According to r²SCAN+rVV10, a neutral indium vacancy in ordered InAs₀.₂₅P₀.₇₅ [P4̄3m] (indium-rich environment) (remark: ends as As on In's site beside a vacancy of As) has an E_form of 3.80 eV.

According to r²SCAN with HSE06 band edges, Sb on Ge's site in clinopyroxene CaZnGe2O6 [C2/c] (in the growth that favours it most) (remark: further charges may be stable) has an energy of defect formation with the Fermi level at the gap centre of 0.96 eV.

According to r²SCAN with spin–orbit coupling, Sr₂TaVO₆ [I4/m] has an anisotropy constant K of -0.48 MJ/m³ and a magnetocrystalline energy of -0.37 meV per magnetic atom.

At the r²SCAN+rVV10 level, orthorhombic Cs₂Se₃(110) on a rhombohedral Sb₂TeSe₂(0001) substrate shows an interface dipole potential step ΔV of -0.62 eV.

According to r²SCAN+U+rVV10 shifted to the HSE06 gap, Li₂MnBr₅ [Cm] has a linear absorption coefficient (direct transitions, 589 nm) of 17 per μm.

According to r²SCAN with spin–orbit coupling, Ba₂Fe₂O₅ [P4/mmm] has an anisotropy constant K of -0.54 MJ/m³ and a magnetocrystalline energy of -0.22 meV per magnetic atom.

At the r2SCAN level, Ca₂CoAuN [P4/mmm] shows a magnitude of the Co quadrupole coupling constant of 12.6 MHz, a highest Co NQR frequency of 2.69 MHz, a Vzz(Au) of -6.82 ×10²¹ V/m², an asymmetry parameter of the electric field gradient at Au of 0.00, a magnitude of the Au quadrupole coupling constant of 90.2 MHz and a highest Au NQR frequency of 45.1 MHz.

At the r²SCAN+rVV10 level, AgGaTeSe [I212121] shows a square root of the a-axis mean-square displacement of Te at 298 K of 0.121 angstrom, a b-axis RMS displacement of Te at 298 K of 0.129 angstrom, a √⟨u_c²⟩ of Te at 298 K of 0.135 angstrom, a square root of the a-axis mean-square displacement of Se at 298 K of 0.127 angstrom, a b-axis RMS displacement of Se at 298 K of 0.124 angstrom and a √⟨u_c²⟩ of Se at 298 K of 0.141 angstrom.

At the r²SCAN with HSE06 band edges level, a substitutional tungsten impurity at the antimony site in wurtzite-derived Mg₂SbN₃ (in equilibrium with the competing phases the host would decompose into) (remark: further charges may be stable) shows a formation energy (charge +1, Fermi level at VBM) of -0.86 eV.

At the r²SCAN with spin–orbit coupling level, Ga₅As₃S₃ [Pmm2] shows an undoped conductivity σ divided by scattering time τ at 600 K of 1.5e-05 ×10¹⁸ per Ω m s.

At the r²SCAN with spin–orbit coupling level, CrAgAl2 [P4/mmm] shows an orbital moment per Cr atom (M ∥ c) of -0.004 Bohr magnetons and a Cr orbital moment for magnetization along the a axis of -0.006 Bohr magnetons.

According to r²SCAN+rVV10 with HSE06 band edges, rhombohedral GeSb₂Te₄(0001) deposited on cubic Cu₃TaS₄(110) (remark: this method missed its lab check) has a CBO (GeSb₂Te₄ relative to Cu₃TaS₄) of -2.06 eV.

At the HSE06 with spin–orbit coupling level, Ca₃Ga₅ [Cmcm] shows an intrinsic S at 300 K of 5 uV/K.

According to r²SCAN with HSE06 band edges, a substitutional sulfur impurity at the nitrogen site in Tb₃ONSe₂ [C2/m] (at the defect's most favorable μ limit) (remark: further charges may be stable) has a formation energy (charge +1, Fermi level at VBM) of -1.50 eV and a formation energy (charge 0, Fermi level at VBM) of 1.37 eV.

At the r2SCAN level, Fe on α-Ga2O3(0001) shows an areal energy density of the interface of 1.75 J m-2.

At the r2SCAN level, Ti₃PdN [Imma] shows an A^U of 0.43.

According to r²SCAN+rVV10 with HSE06 band edges, rhombohedral GeSb₂Te₄(0001) deposited on cubic LaAlO₃(110) (remark: this method missed its lab check) has a CBO (GeSb₂Te₄ relative to LaAlO₃) of -2.13 eV.

At the r2SCAN level, CaMnSi [P4/nmm] shows an asymptotic Curie temperature of -1880 K.

At the r²SCAN with spin–orbit coupling level, Fe₅IrPt₂ [I4/mmm] shows an orbital moment per Ir atom (M ∥ c) of 0.095 Bohr magnetons, an orbital moment per Pt atom (M ∥ c) of 0.122 Bohr magnetons, an Ir orbital moment for magnetization along the a axis of 0.113 Bohr magnetons and a Pt orbital moment for magnetization along the a axis of 0.103 Bohr magnetons.

According to r²SCAN with HSE06 band edges, a substitutional yttrium impurity at the barium site in Ba₂LaNbO₆ [C2/m] (remark: further charges may be stable) has a (0/+1) charge transition level below the CBM of 0.44 eV.

According to r2SCAN, Mg₃RhPt₂ [P4/mmm] has a Vzz(Pt) of -7.54 ×10²¹ V/m² and an asymmetry parameter of the electric field gradient at Pt of 0.00.

At the HSE06 with spin–orbit coupling level, holes in Sr2NbN3 [C2/c] shows a (PF/τ)_max (600 K) of 21 ×10¹⁰ W/(m K² s) and a (PF/τ)_max (900 K) of 25 ×10¹⁰ W/(m K² s).

At the r²SCAN with HSE06 band edges level, an oxygen vacancy in ordered Cd₀.₅Zn₀.₅O [Pna2₁] (position 4a, x/a = 0.06, y/b = 0.61, z/c = 0.36) (remark: further charges may be stable) shows a (0/+2) charge transition level below the CBM of 0.27 eV.

According to r2SCAN, ZrRu2IrB [P4/mmm] has a Vzz(B) of -0.13 ×10²¹ V/m², a magnitude of the B quadrupole coupling constant of 0.129 MHz and a highest B NQR frequency of 0.064 MHz.

At the r²SCAN with spin–orbit coupling level, MnPtAu₂ [I4/mmm] shows an orbital moment per Mn atom (M ∥ c) of 0.020 Bohr magnetons, an orbital moment per Pt atom (M ∥ c) of 0.039 Bohr magnetons and a Pt orbital moment for magnetization along the a axis of 0.026 Bohr magnetons.

At the r²SCAN+rVV10 level, C₃₆H₃₆N₂Si₂ [P1̄] shows a mean atoms-in-molecules (AIM) charge on H of 0.04 e.

At the r2SCAN level, the 193Ir Mössbauer effect in IrPtB [P2₁/m] shows a quadrupolar splitting for Ir of 0.58 mm/s, a Vzz(Ir) of 3.52 ×10²¹ V/m² and an asymmetry parameter of the electric field gradient at Ir of 0.67.

At the r2SCAN level, Sc₅Au [C2/m] shows a Vzz(Au) of -13.8 ×10²¹ V/m², an asymmetry parameter of the electric field gradient at Au of 0.69, a magnitude of the Au quadrupole coupling constant of 183 MHz and a highest Au NQR frequency of 98.4 MHz.

At the r2SCAN level, the 197Au Mössbauer effect in Ba₂AuZn [Amm2] shows a quadrupolar splitting for Au of -2.17 mm/s, a Vzz(Au) of -17.9 ×10²¹ V/m² and an asymmetry parameter of the electric field gradient at Au of 0.96.

At the r2SCAN level, BaLa₂Ru [R3̄m] shows a mean atomic volume of 39.8 Å^3/atom.

At the r2SCAN level, Sr4Mn3Ge3O15 [P63/m] shows a mean-field ordering temperature of 261 K, an asymptotic Curie temperature of 261 K, a total magnon bandwidth W_mag of 72 meV, a spin-wave stiffness of 117 meV Å² and an exchange stiffness constant of 1.5 pJ/m.

At the r2SCAN level, CaHfTaIr₂ [I4̄m2] shows a Vzz(Hf) of 27.6 ×10²¹ V/m².